DFT results

## Y5Pt3 (P63/mcm)
DFT (r2SCAN) results
modulus of volume elasticity: 80 GPa